Computed values

Task: estimate the DFT-PBEsol result for the (0 0 1) face of tetragonal zinc diphosphide (ZnP2) [P4_12_12, #92] (d_slab = 9.2 Å).
Answer: ionization potential 5.06 eV

Q: What does DFT-PBE give for tetragonal Ca2RbCs4As3 [I4/mmm, #139]?
A: The elastic Debye temperature is 156.5 K.

Q: What does PBEsol+D3(BJ) give for rhombohedral AlGaAsSb (11-20) [R3m, #160] (d_slab = 6.3 Å)?
A: The calculated band gap is 0.00 eV.

Q: What does DFT-PBEsol give for orthorhombic lithium superoxide (0 0 1) (d_slab = 5.3 Å)?
A: The calculated band gap is 0.36 eV.